DFT results

According to r2SCAN, orthorhombic AlB4N5 [Imm2, No. 44] (under 12 GPa) has a mean atomic volume of 6 A^3/atom.